DFT results

| Compound | Space group | Functional | Result | measured |
|---|---|---|---|---|
| rock-salt ThC | Fm-3m | r2SCAN+rVV10 | crystal density 10.60 g/cm³; E_coh per atom 7.46 eV atom⁻¹; density of states at the Fermi energy 0.411 per eV per atom | density 10.67 g/cm³ (cubic, theoretical), cohesive energy 1435 kJ/mol, or 7.436 eV per atom (heats of formation) |
| cubic Ni4Zr4Ge3Si | P-43m | r2SCAN+rVV10 | crystal density 7.11 g/cm³; E_hull (compound itself excluded from the hull) 17 meV/atom; E_coh per atom 5.90 eV atom⁻¹ | - |
| rhombohedral VSb2I2 | R-3m | r2SCAN+rVV10 | crystal density 5.35 g/cm³; E_hull (compound itself excluded from the hull) 36 meV/atom; E_coh per atom 3.16 eV atom⁻¹ | - |
| orthorhombic Os5FeMn2 | Amm2 | r2SCAN | crystal density 17.33 g/cm³; E_hull (compound itself excluded from the hull) 72 meV/atom; E_coh per atom 6.40 eV atom⁻¹; density of states at the Fermi energy 0.64 per eV per atom | - |
| Na2O | Fm-3m | r2SCAN | crystal density 2.48 g/cm³; E_hull (compound itself excluded from the hull) -383 meV/atom; E_coh per atom 3.02 eV atom⁻¹ | density 2.36 g/cm³, cohesive energy 879.04 kJ/mol (atomization enthalpy from thermochemical formation enthalpies) |
| Ba2La3Pt3 | P63/mcm | r2SCAN+rVV10 | crystal density 9.00 g/cm³; E_coh per atom 5.19 eV atom⁻¹; density of states at the Fermi energy 0.733 per eV per atom | - |
| Hf2C | R-3m | r2SCAN+D4 | crystal density 12.56 g/cm³; E_hull (compound itself excluded from the hull) 41 meV/atom; density of states at the Fermi energy 0.65 per eV per atom | - |
| MgHg2 | P63/mmc | r2SCAN+rVV10 | crystal density 10.73 g/cm³; E_hull (compound itself excluded from the hull) 52 meV/atom; E_coh per atom 1.21 eV atom⁻¹; density of states at the Fermi energy 0.36 per eV per atom | - |
| tetragonal CaTe3 | P4/mmm | r2SCAN+rVV10 | crystal density 5.44 g/cm³; E_hull (compound itself excluded from the hull) 74 meV/atom; E_coh per atom 3.32 eV atom⁻¹; density of states at the Fermi energy 0.29 per eV per atom | - |
| sulvanite-type VCu3Te4 | - | r2SCAN | crystal density 6.06 g/cm³; E_hull (compound itself excluded from the hull) -49 meV/atom; E_coh per atom 3.48 eV atom⁻¹ | - |
| orthorhombic IrPd2AsTe2 | Pnma | r2SCAN | crystal density 10.16 g/cm³; E_hull (compound itself excluded from the hull) 142 meV/atom; E_coh per atom 4.08 eV atom⁻¹; density of states at the Fermi energy 0.49 per eV per atom | - |
| V6WSe11S3 | R3 | r2SCAN+D4 | crystal density 5.71 g/cm³ | - |